With r²SCAN+rVV10, we obtain for GaLa₅Se₈ (space group I-4) (calculated at 300 K) a phonon frequency below which 50% of the heat is carried for a grain size of 100 nm of 62 1/cm and a phonon frequency below which 90% of the heat is carried for a grain size of 100 nm of 150 1/cm. Calculations on AgCrHfS₄ (space group Imma) (calculated at 300 K) with r2SCAN yield a phonon frequency below which 50% of the heat is carried for a grain size of 100 nm of 47 1/cm and a phonon frequency below which 90% of the heat is carried for a grain size of 100 nm of 192 1/cm. Calculations on Zn3BeTe4 (space group I-42m) (at 300 K) with r²SCAN+rVV10 yield a phonon frequency below which 50% of the heat is carried for a grain size of 100 nm of 54 1/cm and a phonon frequency below which 90% of the heat is carried for a grain size of 100 nm of 100 1/cm. Calculations on BaFe₂O₁₄P₄ (space group P-1) (calculated at 300 K) with r²SCAN+U yield a phonon frequency below which 50% of the heat is carried for a grain size of 100 nm of 85 1/cm and a phonon frequency below which 90% of the heat is carried for a grain size of 100 nm of 262 1/cm. With r²SCAN+U, we obtain for BaCr₂NiO₈ (space group R-3) (calculated at 300 K) a phonon frequency below which 50% of the heat is carried for a grain size of 100 nm of 67 1/cm and a phonon frequency below which 90% of the heat is carried for a grain size of 100 nm of 213 1/cm. With r2SCAN, we obtain for O₇Pr₂Zr₂ pyrochlore (calculated at 300 K) a phonon frequency below which 50% of the heat is carried for a grain size of 100 nm of 59 1/cm and a phonon frequency below which 90% of the heat is carried for a grain size of 100 nm of 276 1/cm. Calculations on Cl₄Nb (space group C2/m) (calculated at 600 K) with r²SCAN+rVV10 yield a phonon frequency below which 50% of the heat is carried for a grain size of 100 nm of 56 1/cm and a phonon frequency below which 90% of the heat is carried for a grain size of 100 nm of 189 1/cm. Calculations on InAl3(BO3)4 (space group R32) (at 300 K) with r2SCAN yield a phonon frequency below which 50% of the heat is carried for a grain size of 100 nm of 166 1/cm and a phonon frequency below which 90% of the heat is carried for a grain size of 100 nm of 357 1/cm. With r2SCAN, we obtain for Be₂GeO₇Sm₂ (space group P-42₁m) (calculated at 600 K) a phonon frequency below which 50% of the heat is carried for a grain size of 100 nm of 70 1/cm and a phonon frequency below which 90% of the heat is carried for a grain size of 100 nm of 313 1/cm. Calculations on kosmochlor (CrNaO₆Si₂) (calculated at 600 K) with r²SCAN+U yield a phonon frequency below which 50% of the heat is carried for a grain size of 100 nm of 112 1/cm and a phonon frequency below which 90% of the heat is carried for a grain size of 100 nm of 488 1/cm. Calculations on BF₃Fe₃O₃ (space group P6₃/m) (calculated at 600 K) with r²SCAN+U yield a phonon frequency below which 50% of the heat is carried for a grain size of 100 nm of 67 1/cm and a phonon frequency below which 90% of the heat is carried for a grain size of 100 nm of 241 1/cm. With r²SCAN+U, we obtain for FeO₈RuSr₄ (space group Cmmm) (calculated at 300 K) a phonon frequency below which 50% of the heat is carried for a grain size of 100 nm of 81 1/cm and a phonon frequency below which 90% of the heat is carried for a grain size of 100 nm of 306 1/cm.